Computed values

Within WC, ScNaF4 (P4/mmm) (remark: doubtful) is found to have a hole mass (harmonic mean over directions) of 2.182 m_e.
BiNaK2 (F-43m) was studied in mBEEF, where its hole mass (harmonic mean over directions) equals 0.214 m_e.
TlPbFCl2 (P21/m) was studied in r²SCAN+rVV10 (remark: doubtful), where its hole mass (harmonic mean over directions) equals 1.010 m_e.
Within HSE06, Cs2HgBr3Cl (Cm) (remark: doubtful) is found to have a hole mass (harmonic mean over directions) of 2.869 m_e.